First-principles data

Calculations on Sr3RuFe2Se9 (P-3m1) with SCAN+rVV10 yield a mean density of states in a window of roughly ±0.4 eV centred on EF of 0.717 states/eV per atom, a spin polarisation in the vicinity of the Fermi level of -30.69 % and a highest spin magnetic moment among all atomic sites of 3.079 Bohr magnetons.
With HSE06, we obtain for Cd3ZnSSe3 (P3m1) a cell volume per atom of 26.7 A^3/atom.
Calculations on 2H-YCuO2 (P63/mmc) (-1.2% biaxial strain in the (10-10) plane) with r²SCAN yield an E_strained − E_unstrained of 3.949 meV atom⁻¹ and an avg. in-plane stress (+ = tension) of -3.287 GPa.
Calculations on CsUAuTe3 (Cmcm) (+1.2% biaxial strain in the (010) plane) with PBEsol yield a longest center-to-vertex distance in the Au coordination polyhedron of 2.767 Å and a lattice strain Δd/d0 of the (010) planes of -1.235 %.
Calculations on CdHgZn2S4 (Fmm2) with HSE06 yield an energy relative to the ordered I-4 structure of 10.07 meV atom⁻¹.
With PBEsol, we obtain for Hf2InTe4 (P2/m) (+3% uniaxial strain along [010], other dimensions held) a mean density of states in a window of roughly ±0.2 eV centred on EF of 0.415 states/eV per atom, an E_strained − E_unstrained of 4.997 meV atom⁻¹ and an applied uniaxial stress (σ > 0 for tension) of 1.712 GPa.
With SG4, we obtain for V2Ru4ZnSi (P4/nmm) (+1.5% biaxial strain in the (100) plane) a mean density of states in a window of roughly ±0.4 eV centred on EF of 0.359 states/eV per atom.
Calculations on Cr2Co5Ni (I4/mmm) with HSE06 yield a mean density of states in a window of roughly ±0.2 eV centred on EF of 0.161 states/eV per atom, a spin polarisation in the vicinity of the Fermi level of 2.39 % and a highest spin magnetic moment among all atomic sites of 2.990 Bohr magnetons.